Simulation summary

Q: What does HSE06 give for a niobium–oxygen defect pair (Nb_Hf–O_i) in m-hafnium oxide (in its lowest form at each charge) (remark: not checked against measurements)?
A: The relaxation volume ΔV_rel of the -2 charge state, Fermi energy at the valence band edge is 0.8 Å^3 and the Ω_rel for q = -2 with EF at the conduction-band minimum is 0.7 Å^3.

Q: What does DD-r2SCAN give for Al on Si's site next to N on C's site in 4H-SiC (space group P63mc) (in its lowest form at each charge) (remark: not checked against measurements)?
A: The relaxation volume ΔV_rel of the 0 charge state is 0.4 Å^3, the rate of change of formation energy with (001) in-plane biaxial tensile strain at charge 0 is -22 meV/%, the strain derivative of the defect formation energy for uniaxial stress along [100] (tensile strain positive), charge state 0, minimum over defect orientations is -11 meV/% and the strain derivative of the defect formation energy for uniaxial stress along [100] (tensile strain positive), charge state 0, maximum over defect orientations is -5 meV/%.

Task: estimate the HSE06 result for a boron–iron defect pair (B_Ga–Fe_Ga) in wurtzite gallium nitride (in its lowest form at each charge) (remark: not checked against measurements).
Answer: relaxation volume ΔV_rel of the +1 charge state, Fermi energy at the valence band edge -6.7 Å^3, Ω_rel for q = +1 with EF at the conduction-band minimum -0.6 Å^3, strain derivative of the defect formation energy, dE_f/dε, for biaxial tension in the (001) plane, q = +1, EF at the VBM 68 meV/%, dE_f/dε for uniaxial stress ∥ [100] (ε > 0 in tension, q = +1, EF = E_VBM, min. over orientations) -12 meV/% and max. dE_f/dε over orientations (uniaxial stress ∥ [100], tensile ε > 0, q = +1, EF = E_VBM) 77 meV/%

Task: estimate the r2SCAN result for hafnium in an interstitial position (Hf_i) in monoclinic zirconia (in the lowest form on its migration path) (remark: a rival form or path lies close; energies and stresses disagree on it; not checked against measurements).
Answer: relaxation volume ΔV_rel of the +2 charge state, Fermi energy at the valence band edge 15.7 Å^3 and Ω_rel for q = +2 with EF at the conduction-band minimum 16.0 Å^3

Task: estimate the DD-r2SCAN result for an yttrium–yttrium defect pair (Y_Zr–Y_Zr) in ordered Hf0.5Zr0.5O2 (space group Pc) (an ordered alloy, in its lowest form at each charge) (remark: not checked against measurements).
Answer: relaxation volume ΔV_rel of the 0 charge state 16.7 Å^3, rate of change of formation energy with (001) in-plane biaxial tensile strain at charge 0 -272 meV/% and dE_f/dε (uniaxial stress ∥ [100], tensile ε > 0, q = 0) 7 meV/%

Task: estimate the HSE06 result for argon in an interstitial position (Ar_i) in θ-alumina (space group C2/m) (in the lowest form on its migration path) (remark: not checked against measurements).
Answer: relaxation volume ΔV_rel of the 0 charge state 18.4 Å^3

Task: estimate the r2SCAN result for a platinum–tin defect pair (Pt_Si–Sn_Si) in diamond cubic silicon (space group Fd-3m) (in its lowest form at each charge) (remark: the spin is unsure).
Answer: relaxation volume ΔV_rel of the 0 charge state 9.5 Å^3, minimum dE_f/dε over defect orientations for biaxial tensile strain in the (001) plane, charge state 0 -152 meV/%, maximum dE_f/dε over defect orientations for biaxial tensile strain in the (001) plane, charge state 0 -34 meV/%, strain derivative of the defect formation energy for uniaxial stress along [110] (tensile strain positive), charge state 0, minimum over defect orientations -163 meV/% and strain derivative of the defect formation energy for uniaxial stress along [110] (tensile strain positive), charge state 0, maximum over defect orientations 21 meV/%